{"compound": "titanium at the (11-21)[1-100] symmetric tilt grain boundary in hcp ruthenium", "system": "solute on the most highly compressed Ru site, 0.84 nm² of boundary per solute atom", "method": "r²SCAN", "remark": "this method missed its lab check", "ΔE_seg (bulk Ru substitutional reference, negative = exothermic segregation) [eV]": -0.13}